* orthorhombic Ag$_{2}$SnSTe$_{2}$ (space group Cmc2$_{1}$, #36), (100) surface plane, 6.6 Å thick: HSE06 surface energy 0.09 J m-2
* hexagonal LaNi$_{2}$Ga (space group P6$_{3}$/mmc, #194), (10-10) surface plane, 7.2 Å thick: HSE06 (remark: doubtful: it includes the strain energy of another functional's geometry) surface energy 1.52 J m-2
* orthorhombic CrIr$_{2}$Rh (space group Ama2, #40), (100) surface plane, 8.5 Å thick: r2SCAN surface energy 2.41 J m-2
* tetragonal LaCuRhGe$_{2}$ (space group I-4m2, #119), (100) surface plane, 6.3 Å thick: r2SCAN surface energy 1.30 J m-2
* triclinic V$_{3}$Mo$_{3}$Al (space group P-1, #2), (001) surface plane, 11.4 Å thick: HSE06 (remark: doubtful: it includes the strain energy of another functional's geometry) surface energy 2.71 J m-2
* orthorhombic VAlF$_{5}$ (space group Immm, #71), (001) surface plane, 11.3 Å thick: r2SCAN+D3(BJ)-ATM (remark: doubtful: it includes the strain energy of another functional's geometry) surface energy 1.14 J m-2
* orthorhombic ordered ZnS$_{0.6}$Se$_{0.4}$ (space group Imm2, #44), (100) surface plane, 7.7 Å thick: Stillinger-Weber (force field) surface energy 1.07 J m-2
* tetragonal Mg$_{2}$ZnN$_{2}$ (space group I4/mmm, #139), (100) surface plane, 9.4 Å thick: GAM surface energy 1.24 J m-2
* Zn5S4Te (space group I-4), (100) surface, 17.4 Å film: MACE-MPA-0 (machine-learned potential) surface energy 0.75 J m-2
* rhombohedral PdAuIn (space group R-3m, #166), (11-20) surface plane, 6.6 Å thick: MS-B86bl (remark: doubtful: it includes the strain energy of another functional's geometry) surface energy 0.74 J m-2
* tetragonal Zr$_{3}$NbCu$_{2}$ (space group P4/mmm, #123), (110) surface plane, 9.3 Å thick: r2SCAN+D3(BJ)-ATM surface energy 1.91 J m-2
* tetragonal Zr$_{2}$AgAl$_{2}$ (space group P4/mbm, #127), (100) surface plane, 6.6 Å thick: vdW-DF3-opt2 (remark: doubtful: it includes the strain energy of another functional's geometry) surface energy 1.98 J m-2
* NaCrSe2 (space group R3m), (11-20) surface, 9.3 Å film: PBEsol+U (remark: doubtful: it includes the strain energy of another functional's geometry) surface energy 0.73 J m-2
* hexagonal Ti$_{2}$SnN (space group P6$_{3}$/mmc, #194), (11-20) surface plane, 4.7 Å thick: LDA (remark: doubtful: it includes the strain energy of another functional's geometry) surface energy 1.93 J m-2
* hexagonal Y$_{3}$Ir$_{2}$NiAl$_{3}$ (space group P-62m, #189), (10-10) surface plane, 12.0 Å thick: r2SCAN surface energy 1.65 J m-2
* tetragonal CsBr$_{2}$ (space group I4/mmm, #139), (110) surface plane, 3.4 Å thick: MS1 (remark: doubtful: it includes the strain energy of another functional's geometry) surface energy 0.08 J m-2